compound	space group	system	theory	remark	result
CdHgSTe	#25	under biaxial strain of +0.8% in the (001) plane	GGA-PBEsol	-	strain energy per atom 0.488 meV atom⁻¹; ⟨σ_∥⟩ (tension positive) 0.332 GPa
BaZn2O3	#71	-	MS0	-	average volume per atom 13.4 Å³ per atom
NiPdSi4	#123	-	r2SCAN+rVV10	doubtful: it includes the strain energy of another functional's geometry	formation energy referenced to the Fm-3m phases of NiSi2 and PdSi2 14.54 meV atom⁻¹
double perovskite strontium aluminum niobate	-	under biaxial strain of +2% in the (001) plane	r²SCAN	-	strain energy per atom 9.330 meV atom⁻¹; ⟨σ_∥⟩ (tension positive) 6.346 GPa
Be2SSe	#115	under biaxial strain of +1% in the (100) plane	r²SCAN	-	unit-cell parameter c 5.068 angstrom; calculated density 3.336 g/cm³; mean nearest-neighbour distance 2.163 angstrom; shortest Se–neighbor distance in the first coordination shell 2.219 angstrom; distance from Se to its farthest first-shell neighbor 2.231 angstrom; out-of-plane strain normal to (100) -0.439 %
SrCaAuSb	#119	-	RPA@r2SCAN	-	formation energy referenced to the Fm-3m phases of Sr2AuSb and Ca2AuSb 9.619 meV atom⁻¹
AlRhF6	#148	-	vdW-DF-C09	-	average volume per atom 10.7 Å³ per atom
Y3AlAs4	R3m	-	GGA-PBEsol	-	ΔH_f -0.75 eV/atom
TaNi2	P6/mmm	-	r²SCAN	-	ΔH_f -0.13 eV/atom
AuScS2	#166	-	r²SCAN	-	average volume per atom 22.7 Å³ per atom
Li2SnGeS4	I-42m	-	GGA-PBEsol	-	lowest Γ-point phonon frequency excluding acoustic modes (imaginary reported as negative) -66.08 1/cm; one-third of the trace of the high-frequency dielectric tensor 9.239; zero-frequency electronic refractive index (directional average) 3.039
LuAl2N3	#44	-	r²SCAN	-	average volume per atom 12.2 Å³ per atom
RbKNaP	#216	-	LDA	-	theoretical energy gap 1.11 eV
ZrTe (zirconium monotelluride)	#109	-	LDA	-	lowest Γ-point phonon frequency excluding acoustic modes (imaginary reported as negative) 109.6 1/cm
Cs2PbClBr5	#107	-	DD-r2SCANH	-	theoretical energy gap 2.78 eV
InGaSn2	#123	-	optPBE-vdW	-	near-Fermi-level density of states (DOS, window half-width ≈ 0.2 eV) 0.491 states/eV per atom; average electron speed at the Fermi level 11.31 10⁵ m/s